Computed values

TiRhCu2Ni2 (Imm2), 1 + 1 superlattice | optB88-vdW | formation energy: -0.23 eV/atom
CrB-type YGe (Cmcm) | WC (remark: doubtful: it includes the strain energy of another functional's geometry) | formation energy: -0.97 eV/atom
YCoFeSiGe (P-4m2), 1 + 1 superlattice | PBEsol | formation energy: -0.73 eV/atom
A15 V3Ga (Pm-3n) | r2SCAN (remark: doubtful) | formation energy: -0.23 eV/atom
YGaGe2 (P4/mmm) | r2SCAN | formation energy: -0.44 eV/atom
Ti4Co (I4/m) | SCAN (remark: doubtful: it includes the strain energy of another functional's geometry) | formation energy: -0.14 eV/atom
Zn2Cd2S2SeTe (P-4), 2 + 2 superlattice | PBEsol | formation energy: -0.57 eV/atom
UNi4Sn (F-43m) | r2SCAN (remark: doubtful: it includes the strain energy of another functional's geometry) | formation energy: -0.17 eV/atom